Simulation summary

## triclinic Y6CoI10 in P-1
r2SCAN+rVV10 results
electric field gradient (EFG) Vzz at cobalt nuclei: 10.1 ×10²¹ V/m²
(Vxx − Vyy)/Vzz at the Co site: 0.04
Co quadrupolar coupling magnitude: 103 MHz
highest NQR transition frequency for Co: 22.0 MHz

## HfV4S8 in P63/mmc
r2SCAN results
electric field gradient (EFG) Vzz at hafnium nuclei: -23.0 ×10²¹ V/m²
(Vxx − Vyy)/Vzz at the Hf site: 0.02
Hf quadrupolar coupling magnitude: 1876 MHz
highest NQR transition frequency for Hf: 402 MHz

## orthorhombic SrNi10P6 in Cmce
r2SCAN results
electric field gradient (EFG) Vzz at strontium nuclei: 3.10 ×10²¹ V/m²
(Vxx − Vyy)/Vzz at the Sr site: 0.79
Sr quadrupolar coupling magnitude: 22.9 MHz
highest NQR transition frequency for Sr: 3.61 MHz

## Sr3O2F in Cmcm
r2SCAN results
electric field gradient (EFG) Vzz at oxygen nuclei: 0.84 ×10²¹ V/m²
(Vxx − Vyy)/Vzz at the O site: 0.77
O quadrupolar coupling magnitude: 0.520 MHz
highest NQR transition frequency for O: 0.143 MHz
electric field gradient (EFG) Vzz at fluorine nuclei: 1.12 ×10²¹ V/m²
(Vxx − Vyy)/Vzz at the F site: 0.69

## tetragonal Sr2La2MgRuO8 in P4/mmm
r2SCAN results
electric field gradient (EFG) Vzz at strontium nuclei: -7.65 ×10²¹ V/m²
(Vxx − Vyy)/Vzz at the Sr site: 0.08
Sr quadrupolar coupling magnitude: 56.4 MHz
highest NQR transition frequency for Sr: 9.39 MHz
electric field gradient (EFG) Vzz at lanthanum nuclei: -6.19 ×10²¹ V/m²
(Vxx − Vyy)/Vzz at the La site: 0.02

## monoclinic MgIn2Sn6 in C2/m
r2SCAN results
electric field gradient (EFG) Vzz at magnesium nuclei: 3.57 ×10²¹ V/m²
(Vxx − Vyy)/Vzz at the Mg site: 0.03
Mg quadrupolar coupling magnitude: 17.2 MHz
highest NQR transition frequency for Mg: 5.15 MHz
electric field gradient (EFG) Vzz at indium nuclei: -7.23 ×10²¹ V/m²
(Vxx − Vyy)/Vzz at the In site: 0.01

## Fe3OF5 in Cmmm
r2SCAN+U results
electric field gradient (EFG) Vzz at oxygen nuclei: -4.41 ×10²¹ V/m²
(Vxx − Vyy)/Vzz at the O site: 0.65
O quadrupolar coupling magnitude: 2.73 MHz
highest NQR transition frequency for O: 0.765 MHz

## Cs2NaGaCl6 in P-3m1
r2SCAN+rVV10 results
electric field gradient (EFG) Vzz at cesium nuclei: 4.66 ×10²¹ V/m²
(Vxx − Vyy)/Vzz at the Cs site: 0.00
Cs quadrupolar coupling magnitude: 0.387 MHz
highest NQR transition frequency for Cs: 0.083 MHz
electric field gradient (EFG) Vzz at sodium nuclei: -0.33 ×10²¹ V/m²
(Vxx − Vyy)/Vzz at the Na site: 0.00